First-principles data

Q: What does r2SCAN meta-GGA give for ScPt2Si (Pnma)?
A: The magnetic moment is 0.00 μB/atom.

Q: What does r2SCAN meta-GGA give for Ni₄Cu₃Al (I4/mmm, no. 139)?
A: The magnetic moment is 0.00 μB/atom.

Q: What does r2SCAN meta-GGA give for ZrTaN2 (P4/mmm)?
A: The magnetic moment is 0.00 μB/atom.

Q: What does r2SCAN meta-GGA give for MnFe₆Ga₆ (R3̄m, no. 166)?
A: The magnetic moment is 1.48 μB/atom.

Q: What does r2SCAN meta-GGA give for CaAg2Zn9 (I41/amd)?
A: The magnetic moment is 0.00 μB/atom.

Task: estimate the r²SCAN+rVV10 result for Cd₃Te₂S (Fdd2, no. 43).
Answer: magnetic moment 0.00 μB/atom

Q: What does r²SCAN+U give for Hf₂GeO₆ (C2/m, no. 12)?
A: The magnetic moment is 0.00 μB/atom.

Q: What does r²SCAN+rVV10 give for K₂PbTe₂ (C2/c, no. 15)?
A: The magnetic moment is 0.00 μB/atom.

Q: What does r2SCAN meta-GGA give for KZrS₂F (P2₁/m, no. 11)?
A: The magnetic moment is 0.00 μB/atom.

Task: estimate the r²SCAN+rVV10 result for Sb₁₀Se₃ (R3̄m, no. 166).
Answer: magnetic moment 0.00 μB/atom

Task: estimate the r2SCAN meta-GGA result for Ti₂Al (P6₃/mmc, no. 194).
Answer: magnetic moment 0.00 μB/atom

Q: What does r2SCAN meta-GGA give for honeycomb layered Na₃BiNi₂O₆?
A: The magnetic moment is 0.00 μB/atom.